Relaxed structures from a DFT study of these cases:
- C on O's site with added H near the interface of amorphous HfO2 on amorphous InGaZnO4
- C on O's site near the interface of amorphous HfO2 on amorphous InGaZnO4

They can include metastable forms and reference structures, such as a clean host or a free molecule. Learned potentials proposed many of the starting structures, and made any amorphous part.

A periodic cell (CGa20HHf40In20O159Zn20, charge +7), relaxed in HSE06:
261
Lattice="11 0 0 0 11 0 0 0 26.3517" pbc="T T T"
O 7.853 0.919 0.048
O 10.675 4.183 0.013
Zn 6.851 4.493 -0.002
O 8.715 6.965 0.07
O 6.017 8.356 0.218
O 5.314 10.989 0.402
O 4.463 5.83 0.664
O 3.328 8.132 0.82
In 9.601 2.44 0.942
Ga 1.273 4.239 0.862
Zn 5.243 1.945 1.03
C 9.211 7.227 1.175
O 10.454 7.599 1.255
Zn 6.203 6.735 1.371
O 0.933 10.143 1.611
O 7.799 9.687 1.683
In 9.913 10.004 1.72
In 1.926 1.01 1.843
In 4.817 9.45 1.786
O 7.003 5.068 1.874
O 0.813 2.806 2.021
Zn 7.368 0.642 2.052
O 1.587 5.539 2.05
O 3.694 2.073 2.239
O 8.507 7.179 2.247
H 7.472 9.048 2.322
O 6.593 2.322 2.443
O 9.378 0.917 2.508
In 3.462 6.5 2.495
Ga 0.47 6.861 2.69
O 3.271 10.434 2.722
O 9.218 3.662 2.81
O 5.288 7.666 2.852
Ga 8.479 5.339 3.003
Zn 5.895 3.932 3.149
O 1.804 7.897 3.172
O 5.953 10.704 3.299
Ga 1.77 9.684 3.568
Zn 4.369 0.747 3.697
Zn 3.095 3.162 3.676
O 4.29 4.758 3.654
O 10.275 5.965 3.735
In 0.122 3.852 3.819
O 10.142 9.322 3.772
O 1.209 0.533 3.969
Zn 8.172 2.423 4.041
O 7.743 6 4.59
In 10.228 0.348 4.651
O 1.864 4.049 4.816
In 9.16 7.742 4.754
O 3.582 6.923 4.882
In 5.712 7.332 4.858
O 7.304 8.672 4.932
Ga 6.862 10.412 4.855
O 6.717 3.36 5.022
O 8.189 0.704 5.197
O 3.72 1.773 5.219
O 10.229 2.582 5.191
O 2.363 9.604 5.337
In 3.516 5.028 5.718
Ga 7.192 4.844 5.992
In 2.051 0.597 6.116
Zn 5.368 2.16 6.117
Ga 3.006 8.12 6.149
O 5.902 0.13 6.235
O 5.625 5.756 6.285
O 0.045 10.656 6.471
O 9.89 7.531 6.627
O 4.806 8.468 6.681
Ga 10.674 3.054 6.955
Zn 0.368 8.753 7.014
Ga 7.769 1.002 7.131
O 1.827 7.431 7.328
O 8.299 4.888 7.434
O 0.05 4.771 7.467
Ga 4.907 10.15 7.469
O 1.027 1.892 7.576
O 6.5 2.275 7.656
O 3.27 4.556 7.656
Ga 9.725 6.072 7.706
O 3.168 10.703 7.71
O 9.223 2.165 7.758
Zn 5.566 7.011 7.831
O 8.509 10.55 7.962
Zn 1.696 5.632 8.232
In 10.417 0.382 8.444
O 7.247 7.287 8.703
O 0.618 9.54 8.88
In 7.824 3.452 8.979
O 5.844 10.443 8.969
Zn 2.037 2.262 9.179
O 4.547 6.429 9.326
In 7.606 9.212 9.271
Ga 2.413 10.009 9.3
Ga 4.21 4.538 9.367
O 10.307 6.671 9.394
Zn 5.516 1.391 9.475
O 3.957 2.679 9.527
O 3.697 8.903 9.968
O 6.135 4.476 10.063
O 2.409 5.438 10.162
Ga 10.919 8.358 10.156
O 2.16 0.482 10.287
O 7.21 1.93 10.272
O 10.111 0.913 10.388
O 9.008 3.978 10.646
In 6.386 6.606 10.58
Ga 3.199 7.167 10.609
O 9.288 9.053 10.619
Ga 9.646 5.696 10.839
O 1.391 2.763 10.96
O 1.445 7.95 11.1
O 6.511 8.796 11.078
Ga 4.938 9.837 11.116
O 5.05 0.654 11.283
In 8.363 0.682 11.392
Zn 0.654 0.622 11.568
In 3.408 1.841 11.572
Zn 6.826 3.378 11.713
Ga 1.732 4.406 11.673
O 8.208 6.462 11.652
O 4.606 6.746 11.92
O 0.002 5.184 11.956
O 3.561 3.925 12.092
In 9.865 3.261 12.511
In 8.616 8.477 12.571
O 0.299 9.964 12.586
O 4.22 9.38 12.752
O 7.954 2.192 12.906
Ga 4.517 5.204 12.887
Ga 1.077 8.346 12.98
O 8.175 10.544 13.063
O 10.79 1.584 13.216
O 6.266 4.564 13.21
O 2.688 1.035 13.338
O 2.029 6.693 13.442
O 10.417 7.486 13.362
Zn 5.534 8.204 13.402
O 1.232 3.935 13.605
Zn 7.829 5.862 13.75
O 7.255 7.672 13.857
Zn 10.27 10.738 13.963
O 9.395 4.619 14.066
Hf 0.25 5.736 14.127
Zn 3.305 10.324 14.098
Hf 1.451 2.128 14.444
Hf 7.487 1 14.638
O 4.278 5.46 14.719
O 1.894 8.853 14.738
O 5.711 2.27 15.055
Hf 3.038 7.101 15.217
Hf 5.752 4.243 15.341
O 4.755 8.171 15.257
O 9.004 10.912 15.466
O 0.699 0.333 15.55
O 6.11 10.854 15.673
O 8.486 2.398 15.767
O 1.68 5.657 15.824
O 2.904 2.582 15.85
O 7.368 5.297 15.852
O 0.16 2.815 15.969
O 10.239 6.033 15.952
O 3.41 10.693 16.041
Hf 9.242 4.289 16.247
Hf 4.547 1.259 16.452
Hf 10.057 1.188 16.613
Hf 5.873 9.06 16.633
Hf 1.421 9.748 16.64
O 7.61 8.214 16.791
O 2.502 7.838 17.113
O 10.904 8.305 17.106
O 5.431 4.256 17.293
Hf 0.662 6.431 17.396
Hf 1.795 3.332 17.456
O 10.918 4.329 17.706
O 5.182 7.378 17.837
O 10.497 10.631 17.891
O 5.906 1.41 17.998
Hf 6.785 6.069 17.977
Hf 9.107 8.868 17.968
O 8.361 4.616 18.089
O 3.543 2.236 18.232
O 2.324 10.219 18.35
O 9.435 2.041 18.38
O 2.163 5.125 18.539
O 5.181 9.86 18.492
O 8.042 10.472 18.597
O 1.116 1.944 18.68
Hf 3.651 8.435 18.886
Hf 5.328 3.147 19.019
O 8.167 7.26 19.02
O 10.625 6.116 19.298
Hf 9.827 3.875 19.359
Hf 2.607 0.843 19.596
O 5.913 5.228 19.605
O 1.77 7.711 19.619
Hf 6.363 0.174 19.658
Hf 9.69 0.465 19.67
O 10.06 8.876 19.992
O 6.923 2.459 20.14
Hf 1.387 5.716 20.294
O 4.62 1.175 20.354
O 4.214 3.711 20.647
O 4.355 7.535 20.635
O 2.999 9.856 20.579
O 0.485 0.15 20.702
O 0.51 3.979 20.742
Hf 9.275 7.007 20.662
O 9.641 2.271 20.887
O 8.833 4.951 20.872
Hf 0.994 9.054 20.892
O 8.181 0.047 21
Hf 4.71 5.54 21.302
O 2.343 1.933 21.39
O 5.991 9.88 21.433
Hf 7.633 3.491 21.683
O 0.214 7.059 21.705
Hf 0.446 2.245 21.844
O 2.629 5.82 21.877
O 7.868 7.84 21.913
Hf 4.187 9.177 22.108
Hf 4.239 2.217 22.176
O 6.525 5.209 22.197
Hf 7.742 9.891 22.525
O 2.148 8.605 22.59
O 4.071 0.101 22.857
O 6.278 2.331 22.88
O 4.268 4.214 23.063
O 9.796 9.258 23.134
Hf 1.666 6.83 23.307
O 5.059 7.633 23.335
O 8.704 3.195 23.375
Hf 6.907 6.751 23.419
O 0.782 0.843 23.46
O 0.47 3.401 23.637
O 8.668 0.454 23.79
O 8.702 6.064 24.03
O 3.474 2.122 24.227
O 0.085 6.276 24.45
O 7.62 8.564 24.376
O 6.3 10.968 24.363
Hf 9.896 4.469 24.521
Hf 10.416 10.762 24.455
Hf 7.442 1.954 24.55
Hf 9.722 7.859 24.65
O 3.032 6.167 24.686
Hf 4.269 0.212 24.832
Hf 1.503 2.093 24.923
O 0.539 8.947 24.921
O 3.706 9.292 24.891
Hf 4.166 4.287 24.985
O 5.891 5.739 25.007
Hf 4.439 7.376 25.495
O 5.643 2.958 25.728
O 8.393 3.463 25.783
O 10.848 1.289 25.906
Hf 7.218 9.947 25.894
O 2.449 3.636 25.989
O 9.34 9.635 25.963
O 2.477 0.53 26.06
In 1.975 9.392 26.284

A periodic cell (CGa20HHf40In20O159Zn20, charge +6, net moment 1 μB), relaxed in HSE06:
261
Lattice="11 0 0 0 11 0 0 0 26.3517" pbc="T T T"
O 7.827 1.035 0.121
O 6.03 8.367 0.175
O 5.184 0.037 0.427
O 4.281 5.754 0.369
O 1.059 6.207 0.408
O 10.136 7.34 0.374
C 10.934 6.484 0.777
O 3.366 8.284 0.761
In 9.592 2.366 0.934
Ga 1.376 4.237 0.939
Zn 4.959 1.963 0.991
H 7.051 2.989 1.232
O 7.322 5.62 1.735
O 7.674 9.689 1.659
O 0.75 9.931 1.715
Zn 6.977 7.627 1.849
In 9.712 9.301 1.817
O 0.679 2.656 1.897
In 4.708 9.63 1.881
In 1.819 0.892 2.033
O 6.538 2.708 2.002
Zn 7.34 0.625 2.081
In 3.557 6.556 2.109
O 3.607 2.031 2.38
O 2.154 4.939 2.436
O 9.249 3.785 2.605
O 8.857 7.504 2.689
O 9.113 1.117 2.828
Ga 8.949 5.62 2.911
O 5.191 7.84 2.864
Zn 6.255 4.434 2.95
O 3.035 10.362 2.992
O 1.817 7.5 3.062
O 5.852 0.004 3.213
Zn 3.359 3.642 3.433
O 4.65 5.237 3.546
Ga 1.474 9.249 3.495
In 0.136 3.422 3.786
O 10.612 5.602 3.933
O 10.336 9.376 3.918
Zn 4.136 0.855 3.95
Zn 8.322 2.58 3.961
Ga 1.432 5.952 4.044
O 1.075 0.977 4.198
O 7.768 5.959 4.528
In 10.033 0.344 4.668
O 6.832 3.37 4.825
O 1.756 4.183 4.83
In 5.432 7.056 4.76
In 8.913 7.873 4.76
Ga 6.547 10.365 4.803
O 6.954 8.616 5.029
O 3.942 2.616 5.193
O 2.935 6.446 5.243
O 9.964 2.597 5.265
O 1.864 9.317 5.344
O 7.955 0.416 5.447
O 5.05 0.09 5.686
Zn 5.613 2.169 5.944
Ga 7.214 4.832 5.887
In 3.484 4.528 6.05
In 1.713 0.389 6.14
O 5.515 5.57 6.293
Ga 2.68 7.938 6.274
O 9.7 7.556 6.615
O 4.518 8.263 6.573
O 10.757 10.733 6.566
Ga 10.565 3.105 6.966
Zn 0.093 8.836 7.058
Ga 4.643 10.049 7.186
Ga 7.912 0.859 7.271
O 8.219 4.835 7.408
O 0.965 1.933 7.527
O 10.947 4.805 7.515
O 6.576 2.113 7.568
Ga 9.587 6.085 7.693
O 1.591 7.56 7.653
O 2.925 10.536 7.655
Zn 5.422 6.905 7.804
O 9.246 2.159 7.886
O 2.986 4.442 8.013
O 5.978 10.423 8.315
Zn 1.508 5.747 8.401
O 8.648 10.613 8.354
O 7.142 7.222 8.624
In 10.519 0.564 8.723
Zn 2.183 2.737 8.781
O 0.414 9.596 8.919
In 7.772 3.377 8.962
In 7.521 9.143 9.178
Zn 5.567 1.179 9.259
O 4.09 2.513 9.346
Ga 2.251 9.848 9.328
O 4.499 6.265 9.372
O 10.178 6.685 9.415
Ga 4.33 4.373 9.638
O 3.676 8.826 9.88
O 6.218 4.423 10.084
Ga 10.779 8.367 10.178
O 1.957 0.293 10.35
O 7.145 1.816 10.271
O 2.082 5.718 10.284
O 1.536 2.837 10.632
O 8.936 3.933 10.613
In 6.388 6.593 10.554
Ga 3.17 7.159 10.623
O 10.04 1.104 10.668
O 9.161 9.079 10.697
Ga 9.603 5.628 10.849
O 6.407 8.796 10.929
O 4.937 0.473 10.993
O 1.386 8.197 11.088
Ga 4.812 9.701 11.146
In 3.296 1.696 11.254
In 8.224 0.495 11.407
Ga 1.728 4.399 11.541
O 3.758 4.034 11.569
O 8.186 6.444 11.64
Zn 0.574 0.416 11.675
Zn 6.835 3.275 11.714
O 10.934 4.989 11.943
O 4.625 6.771 11.914
In 9.827 3.076 12.375
In 8.72 8.489 12.696
O 0.013 9.85 12.7
Ga 4.532 5.161 12.78
O 4.206 9.309 12.803
O 7.972 2.102 12.915
Ga 1.037 8.323 12.982
O 2.835 1.049 13.206
O 10.974 1.61 13.24
O 6.246 4.489 13.178
O 8.039 10.491 13.168
O 10.435 7.335 13.306
O 1.583 3.961 13.426
O 2.008 6.698 13.378
Zn 5.572 8.155 13.428
Zn 7.844 5.774 13.641
O 7.287 7.598 13.827
O 9.424 4.52 14.007
Hf 0.283 5.615 14.049
Zn 3.341 10.35 14.11
Zn 10.433 10.82 14.166
Hf 1.657 2.19 14.346
O 4.226 5.415 14.589
Hf 7.597 0.979 14.711
O 1.904 8.869 14.685
O 5.851 2.283 15.101
Hf 3.03 7.09 15.147
Hf 5.697 4.244 15.332
O 4.775 8.103 15.255
O 0.857 0.351 15.557
O 9.147 10.976 15.575
O 6.174 10.864 15.69
O 8.673 2.415 15.802
O 3.11 2.643 15.771
O 0.396 2.871 15.831
O 7.334 5.28 15.788
O 1.711 5.6 15.766
O 10.275 6.028 15.855
O 3.513 10.668 16.04
Hf 9.187 4.351 16.186
Hf 4.636 1.259 16.453
Hf 5.848 9.074 16.63
Hf 1.449 9.714 16.645
Hf 10.281 1.308 16.696
O 7.63 8.356 16.692
O 2.507 7.813 17.044
O 10.913 8.305 17.052
Hf 1.864 3.369 17.339
O 5.424 4.287 17.303
Hf 0.664 6.418 17.323
O 10.883 4.27 17.633
O 5.204 7.387 17.85
Hf 9.107 8.937 17.892
O 10.524 10.634 17.886
O 5.928 1.426 18.008
Hf 6.744 6.031 18.028
O 8.337 4.635 18.061
O 3.552 2.272 18.213
O 1.137 1.825 18.343
O 2.346 10.174 18.345
O 9.469 2.03 18.435
O 2.146 5.147 18.457
O 5.198 9.87 18.503
O 8.039 10.495 18.621
O 8.155 7.307 18.948
Hf 3.691 8.426 18.921
Hf 5.317 3.149 19.046
O 10.621 6.117 19.201
Hf 9.81 3.889 19.332
Hf 2.603 0.855 19.537
O 5.924 5.222 19.643
O 1.8 7.715 19.552
Hf 6.36 0.182 19.694
Hf 9.671 0.442 19.689
O 10.055 8.933 19.942
O 6.936 2.475 20.123
Hf 1.379 5.721 20.229
O 4.618 1.217 20.323
O 0.516 0.186 20.631
O 0.532 3.948 20.6
Hf 9.293 7.041 20.578
O 3.042 9.884 20.562
O 4.193 3.748 20.653
O 4.356 7.535 20.659
Hf 1.014 9.069 20.806
O 9.62 2.296 20.935
O 8.851 4.983 20.862
O 8.165 0.077 21.022
O 2.325 1.955 21.287
Hf 4.686 5.546 21.374
O 6.002 9.869 21.459
O 0.221 7.107 21.552
Hf 7.633 3.495 21.679
Hf 0.45 2.261 21.839
O 2.588 5.827 21.828
O 8.007 7.784 21.989
Hf 4.183 2.264 22.201
O 6.558 5.237 22.211
Hf 4.163 9.248 22.175
O 2.115 8.636 22.521
Hf 7.75 9.942 22.575
O 4.098 0.174 22.83
O 6.253 2.371 22.833
O 4.256 4.251 23.084
O 9.773 9.332 23.105
Hf 1.622 6.863 23.247
O 5.121 7.67 23.312
O 8.628 3.287 23.434
Hf 6.918 6.78 23.43
O 0.7 0.927 23.475
O 0.435 3.463 23.535
O 8.58 0.492 23.847
O 3.253 2.108 24.146
O 10.884 6.287 24.14
O 7.59 8.641 24.363
O 6.225 0.095 24.456
Hf 9.867 4.477 24.519
Hf 10.368 10.821 24.464
Hf 7.301 2.044 24.627
O 3.006 6.306 24.552
Hf 9.661 7.953 24.63
O 8.49 6.132 24.665
Hf 4.182 0.311 24.841
O 3.683 9.361 24.768
O 5.862 5.775 24.935
O 0.522 8.983 24.861
Hf 1.343 2.24 25.014
Hf 4.192 4.352 25.062
Hf 4.474 7.445 25.448
O 5.502 2.806 25.605
O 10.768 1.198 25.925
O 8.345 3.57 25.885
O 9.289 9.611 25.947
Hf 7.196 10.014 25.959
O 2.562 3.585 26.077
O 10.962 3.819 26.073
O 2.396 0.554 26.17
Zn 7.232 5.189 26.219
In 1.907 9.448 26.258

A periodic cell (CGa20HHf40In20O159Zn20, charge +5), relaxed in HSE06:
261
Lattice="11 0 0 0 11 0 0 0 26.3517" pbc="T T T"
O 7.831 1.024 0.084
O 6.029 8.341 0.22
O 5.21 0.006 0.394
O 4.201 5.7 0.421
O 10.268 7.413 0.363
O 0.85 5.968 0.635
O 3.372 8.23 0.759
In 9.645 2.28 0.916
C 10.695 6.341 0.942
Zn 5.115 1.929 0.996
Ga 1.345 4.143 1.022
H 7.138 3.056 1.293
O 0.787 9.841 1.641
O 7.705 9.755 1.617
O 7.496 5.538 1.665
O 0.768 2.424 1.773
Zn 6.96 7.516 1.833
In 9.719 9.239 1.767
In 4.777 9.562 1.848
In 1.944 0.735 1.889
Zn 7.387 0.647 2.116
O 6.639 2.737 2.057
In 3.518 6.513 2.188
O 3.703 1.924 2.342
Ga 9.397 5.689 2.398
O 9.593 3.798 2.582
O 8.751 7.534 2.618
O 9.162 1.144 2.796
O 1.949 4.623 2.773
O 5.2 7.788 2.885
O 3.059 10.253 2.949
Zn 6.474 4.588 3.066
O 1.795 7.36 3.067
O 5.871 10.96 3.192
Zn 3.662 3.575 3.316
O 4.677 5.201 3.445
Ga 1.441 9.137 3.447
In 0.445 3.02 3.757
O 10.418 9.335 3.841
Zn 4.126 0.72 3.917
Zn 8.48 2.755 3.925
O 10.386 6.024 4.063
O 1.15 0.963 4.172
Ga 1.21 5.879 4.177
In 10.009 0.272 4.617
O 7.433 6.02 4.612
In 8.982 7.621 4.697
O 6.886 3.365 4.827
In 5.581 7.103 4.808
Ga 6.591 10.366 4.793
O 3.878 2.679 5.14
O 7.057 8.656 5.052
O 10.01 2.496 5.191
O 1.21 4.12 5.343
O 2.699 6.308 5.292
O 1.884 9.274 5.286
O 7.97 0.458 5.382
O 5.046 0.099 5.658
Zn 5.584 2.191 5.873
Ga 7.064 4.822 5.963
In 1.696 0.331 6.128
In 3.274 4.455 6.102
Ga 2.631 7.882 6.243
O 5.332 5.506 6.332
O 4.48 8.228 6.503
O 10.739 10.706 6.523
O 9.635 7.581 6.659
Ga 10.786 3.25 6.757
Zn 0.042 8.826 7.092
Ga 4.607 10.024 7.141
Ga 7.999 1.013 7.155
O 8.117 4.91 7.444
O 1.008 1.931 7.489
O 6.571 2.147 7.508
O 2.896 10.496 7.629
O 10.85 4.839 7.704
Ga 9.506 6.131 7.75
O 1.585 7.604 7.688
O 9.32 2.278 7.755
Zn 5.356 6.871 7.792
O 2.906 4.433 8.099
O 8.577 10.736 8.322
O 5.853 10.393 8.357
Zn 1.442 5.783 8.462
In 10.486 0.657 8.64
O 7.08 7.277 8.592
Zn 2.163 2.69 8.84
In 7.84 3.394 8.931
O 0.376 9.681 8.919
In 7.471 9.209 9.115
Zn 5.598 1.194 9.226
O 4.104 2.508 9.349
Ga 2.227 9.844 9.329
O 4.466 6.268 9.387
O 10.11 6.788 9.462
Ga 4.333 4.37 9.627
O 3.668 8.834 9.884
O 6.222 4.448 10.064
O 7.186 1.846 10.219
Ga 10.727 8.475 10.195
O 2.038 5.766 10.339
O 2.05 0.31 10.354
In 6.377 6.625 10.523
O 10.063 1.173 10.613
O 8.903 3.992 10.645
Ga 3.165 7.178 10.63
O 1.552 2.824 10.699
O 9.101 9.204 10.689
Ga 9.596 5.684 10.873
O 6.403 8.811 10.914
O 5.024 0.509 11.024
O 1.356 8.264 11.053
Ga 4.814 9.736 11.119
In 3.369 1.712 11.281
In 8.261 0.505 11.35
Zn 0.612 0.521 11.613
O 3.765 4.052 11.567
Ga 1.729 4.415 11.563
O 8.163 6.498 11.648
Zn 6.869 3.319 11.671
O 4.626 6.795 11.921
O 10.923 5.019 11.956
In 9.818 3.121 12.384
O 0.058 9.941 12.647
In 8.648 8.522 12.672
Ga 4.55 5.177 12.772
O 4.174 9.343 12.773
O 7.975 2.128 12.884
Ga 1.026 8.389 12.951
O 8.033 10.533 13.137
O 2.876 1.11 13.238
O 10.989 1.665 13.226
O 6.254 4.505 13.182
O 10.411 7.409 13.281
O 1.581 4.021 13.449
O 1.984 6.759 13.362
Zn 5.53 8.171 13.396
Zn 7.817 5.811 13.649
O 7.247 7.632 13.841
O 9.412 4.571 14.013
Hf 0.263 5.684 14.044
Zn 3.343 10.384 14.107
Zn 10.439 10.868 14.12
Hf 1.66 2.238 14.348
O 4.222 5.45 14.58
Hf 7.589 1.012 14.675
O 1.892 8.912 14.679
O 5.846 2.315 15.095
Hf 3.018 7.131 15.127
O 4.76 8.149 15.239
Hf 5.683 4.274 15.34
O 9.146 0.014 15.527
O 0.849 0.381 15.549
O 6.17 10.894 15.672
O 8.665 2.449 15.78
O 3.109 2.684 15.788
O 0.397 2.886 15.845
O 7.321 5.305 15.798
O 1.698 5.657 15.751
O 10.266 6.065 15.864
O 3.505 10.705 16.042
Hf 9.182 4.384 16.187
Hf 4.64 1.286 16.452
Hf 5.859 9.098 16.609
Hf 1.443 9.747 16.634
Hf 10.26 1.326 16.672
O 7.651 8.41 16.669
O 2.517 7.845 17.033
O 10.921 8.326 17.06
O 5.423 4.295 17.317
Hf 0.674 6.443 17.334
Hf 1.857 3.379 17.362
O 10.885 4.301 17.63
O 5.22 7.403 17.829
Hf 9.111 8.953 17.892
O 10.513 10.658 17.868
O 5.923 1.439 18.012
O 8.338 4.649 18.064
Hf 6.732 6.03 18.052
O 3.553 2.286 18.225
O 2.328 10.192 18.345
O 1.139 1.851 18.384
O 9.466 2.053 18.417
O 2.145 5.162 18.466
O 5.203 9.882 18.488
O 8.041 10.518 18.616
O 8.154 7.322 18.94
Hf 3.695 8.44 18.901
Hf 5.312 3.158 19.069
O 10.621 6.125 19.213
Hf 9.819 3.907 19.331
Hf 2.617 0.865 19.544
O 1.797 7.718 19.525
Hf 6.361 0.186 19.698
Hf 9.665 0.464 19.681
O 5.919 5.234 19.666
O 10.051 8.944 19.935
O 6.944 2.477 20.118
O 4.63 1.236 20.33
Hf 1.382 5.74 20.252
O 3.068 9.89 20.538
O 0.516 0.192 20.624
O 0.539 3.962 20.608
Hf 9.286 7.057 20.582
O 4.345 7.536 20.632
O 4.204 3.764 20.69
Hf 1.022 9.082 20.773
O 9.63 2.299 20.917
O 8.847 4.991 20.858
O 8.167 0.064 21.024
O 2.341 1.96 21.293
Hf 4.675 5.572 21.424
O 0.221 7.131 21.548
O 5.997 9.865 21.452
Hf 7.635 3.497 21.677
Hf 0.463 2.253 21.829
O 2.579 5.87 21.86
O 7.958 7.76 21.972
Hf 4.194 2.271 22.227
O 6.556 5.205 22.235
Hf 4.163 9.224 22.165
O 2.117 8.669 22.477
Hf 7.74 9.929 22.585
O 4.085 0.164 22.822
O 6.258 2.368 22.832
O 4.233 4.253 23.123
O 9.735 9.261 23.105
O 5.095 7.566 23.245
Hf 1.594 6.925 23.282
O 0.734 0.902 23.443
O 8.653 3.271 23.412
Hf 6.919 6.758 23.441
O 0.464 3.428 23.528
O 8.62 0.485 23.804
O 10.878 6.24 24.126
O 3.304 2.11 24.197
O 6.258 0.062 24.418
O 7.57 8.597 24.38
Hf 10.397 10.762 24.391
Hf 9.9 4.428 24.522
Hf 7.342 2.021 24.614
O 2.953 6.33 24.593
O 8.491 6.085 24.678
Hf 9.665 7.892 24.686
O 0.579 8.884 24.731
O 3.74 9.292 24.721
Hf 4.198 0.254 24.828
Hf 1.341 2.196 25.024
O 5.834 5.766 24.978
Hf 4.173 4.288 25.107
Hf 4.464 7.385 25.469
O 5.565 2.833 25.624
O 10.786 1.096 25.876
O 8.393 3.52 25.866
O 9.326 9.605 25.898
O 10.99 3.675 26.035
Hf 7.218 10.001 25.967
O 2.413 0.434 26.095
O 2.56 3.538 26.148
Zn 7.239 5.109 26.177
In 1.888 9.312 26.21
